{"formula": "ReBe22", "sg": "Fd-3m", "xc": "r2SCAN", "square root of the per-axis mean-square displacement (MSD) of Re at 0 K [angstrom]": 0.025, "square root of the per-axis mean-square displacement (MSD) of Be at 0 K [angstrom]": 0.064}
{"formula": "CuMnAsS4", "sg": "Imma", "xc": "r2SCAN", "square root of the per-axis mean-square displacement (MSD) of Cu at 0 K [angstrom]": 0.049, "square root of the per-axis mean-square displacement (MSD) of Mn at 0 K [angstrom]": 0.044, "square root of the per-axis mean-square displacement (MSD) of As at 0 K [angstrom]": 0.046, "square root of the per-axis mean-square displacement (MSD) of S at 0 K [angstrom]": 0.052}